Sr2TlInCl2Br4 [Pm]; PET-OMAD-S (machine-learned potential); K0 15 GPa
BaIn2Ga2 [I4/mmm], +3.6% equibiaxial strain in (110), other strain components zero; PET-MAD-S 1.6 (machine-learned potential); E_strain 20.22 meV atom⁻¹; mean in-plane stress σ∥ (positive = tensile) 3.153 GPa
Mg2CoSn [P6_3/mmc]; DFT (PBEsol); formation energy from the elements -0.14 eV/atom
CsTl2InBr4 [P2/m], with the lattice vectors of RbTl2InBr4; DFT (r2SCAN); average nearest-neighbor distance 3.314 Å; ⟨d⟩ from the Cs site to its 6 NNs 3.467 Å
Pb4Se2STe [Cm], uniaxially strained by +2% along [001]; HISS+SOC (remark: doubtful: the k-points may have missed a band edge, or a crossing of bands); computed minimum vertical band gap 0.798 eV
InBiO2 [P6_3/mmc]; DFT (r2SCAN); average volume per atom 16.8 Å^3/atom
VMo3 [P4/mmm]; MACE-MPA-0 (machine-learned potential); average volume per atom 15.2 Å^3/atom
VAs2 [C2/m]; PET-OMAD-S (machine-learned potential); K0 125 GPa